Calculated properties

* Ba₃Sn₅(111) surface in Cmcm, top layer Ba, then Ba and Sn: r2SCAN mean in-plane tensile surface stress 0.2 N/m
* Nb₂Rh₂GaSb(110) surface in I4̄2d, top layer Nb₂Rh₂GaSb, then Nb₂Rh₂GaSb: r2SCAN mean in-plane tensile surface stress 1.4 N/m